- gas-phase reaction TaCl3(NMe2)2 → TaCl2(NMe2)2 + Cl: PBE0-D3(BJ) bond dissociation enthalpy, ΔH_298 371.6 kJ mol⁻¹, reaction entropy at a temperature of 298 K and a pressure of 1 bar 133 J/(mol K)